Computed values

At the B3LYP level, Sr2HgTiV2O10 [P-1] shows a formation energy per atom of -2.75 eV atom⁻¹.
At the r2SCAN meta-GGA level, BaYPd3 [Immm] shows a formation energy per atom of -0.72 eV atom⁻¹.
According to r2SCAN meta-GGA, TaPd17Zn7Al7 [F-43m] has a formation energy per atom of -0.67 eV atom⁻¹.
At the r2SCAN meta-GGA level, Dy2O3 [R-3m] shows a formation energy per atom of -3.83 eV atom⁻¹. Measurements on Dy2O3 (Ia-3) find a formation enthalpy of -1863.1 kJ/mol (298 K).
According to r²SCAN+rVV10, Ba2PdF6 [Cmce] has a formation energy per atom of -3.30 eV atom⁻¹.
According to r2SCAN meta-GGA, Al3TaN4 [P6_3/mmc] has a formation energy per atom of -1.42 eV atom⁻¹.
According to r2SCAN meta-GGA, Mg2As2O7 [C2] has a formation energy per atom of -2.05 eV atom⁻¹.
According to r2SCAN meta-GGA, Ba3Hf2O7 [I4/mmm] has a formation energy per atom of -3.52 eV atom⁻¹.
According to r²SCAN+rVV10, ThMo6Se6S2 [R-3] has a formation energy per atom of -0.95 eV atom⁻¹.
At the DFT (PBEsol) level, ZrV17B36 [P6/mmm] shows a formation energy per atom of -0.80 eV atom⁻¹.
According to r2SCAN meta-GGA, InZr3S6 [P-31m] has a formation energy per atom of -1.61 eV atom⁻¹.
According to r²SCAN+rVV10, Pt5CuAs [P4/mmm] has a formation energy per atom of -0.16 eV atom⁻¹.
At the r2SCAN meta-GGA level, Ti25Pd27Sn26 [R3] shows a formation energy per atom of -0.60 eV atom⁻¹.
According to DFT (PBEsol), CrGe2 [I4/mcm] has a formation energy per atom of -0.07 eV atom⁻¹.
According to r²SCAN+rVV10, Ac2PtN3 [Immm] has a formation energy per atom of -1.01 eV atom⁻¹.
At the r2SCAN meta-GGA level, SrPbIn2Ge8N14 [P1] shows a formation energy per atom of -0.20 eV atom⁻¹.